[r²SCAN] MgCo2Sn (P4/mmm), Ga substituting for Sn, 1 in 8 (remark: doubtful): near-Fermi-level density of states (DOS, window half-width ≈ 0.4 eV) = 0.536 states/eV per atom, spin polarisation in the vicinity of the Fermi level = 12.70 %, M_tot per cell = 2.149 μ_B, largest local magnetic moment (spin contribution) = 1.056 μ_B
[WC] Ta4CoSi (I422), neutral Ta vacancy, 24-atom cell: near-Fermi-level density of states (DOS, window half-width ≈ 0.4 eV) = 0.882 states/eV per atom
[HSE06+D3(BJ)] Ga2SeS (No. 10), freestanding sheet, 1 layer: CBM effective mass = 0.21 m_e
[HSE] manganese nickel germanide (Mn2Ni3Ge) (No. 166), neutral Ni antisite on the Ge site, 24-atom cell, from the pure elements (remark: doubtful: it includes the strain energy of another functional's geometry): E_form = 1.25 eV
[LDA] NiSeS (No. 198), (001)-oriented surface, 11.3 Å film: electron work function = 4.96 eV
[optB88-vdW] Ir7In intermetallic (No. 225), neutral Ir monovacancy (next to 12 Ir), 32-atom cell: near-Fermi-level density of states (DOS, window half-width ≈ 0.4 eV) = 0.824 states/eV per atom
[r2SCAN+SOC] Heusler ZrAu2In, neutral Au monovacancy, 32-atom cell: near-Fermi-level density of states (DOS, window half-width ≈ 0.4 eV) = 0.322 states/eV per atom
[GGA-PBEsol] Fe3Pt intermetallic (No. 194), (10-10)-oriented surface, 11.2 Å film: surface energy σ = 2.28 J m⁻²
[HSE] indium gallium aluminum antimonide (In2GaAl2Sb5) (No. 119), (100)-oriented surface, 8.9 Å film: mean nearest-neighbour distance = 2.706 Å, separation of the film's two opposite outermost atomic planes = 7.548 Å, shortest interatomic distance = 2.637 Å
[HSE] In2GaP2As (No. 119), (100)-oriented surface, 6.1 Å film: computed VBM–CBM gap = 0.85 eV
[GGA-PBEsol] cerium ruthenium silicide (CeRuSi3) (No. 107), (100)-oriented surface, 10.4 Å film: electron work function = 4.14 eV
[optB88-vdW] HfZrGa2 intermetallic (No. 119), (100)-oriented surface, 9.6 Å film: near-Fermi-level density of states (DOS, window half-width ≈ 0.2 eV) = 0.849 states/eV per atom
[r²SCAN] ytterbium copper silicide (YbCu2Si2) (No. 139), (100)-oriented surface, 7.8 Å film (remark: doubtful): surface energy σ = 1.61 J m⁻²
[GGA-PBEsol] Au2Cu2SnSb (I4mm), neutral Sn-on-Sb antisite, 30-atom cell, from the pure elements: E_form = -0.24 eV
[r²SCAN] B-Ta2O5 (C2/c), Mo substituting for Ta, 25% Mo: unit cell dimension a = 12.80 Å, lattice parameter b = 4.898 Å, length of lattice vector c = 5.513 Å, average distance from the impurity site to the 6 nearest atoms = 1.991 Å, volumetric strain based on volume per atom = -0.632 %
[r²SCAN] zinc cadmium oxide (ZnCd3O8) (No. 148): CBM effective mass = 1.40 m_e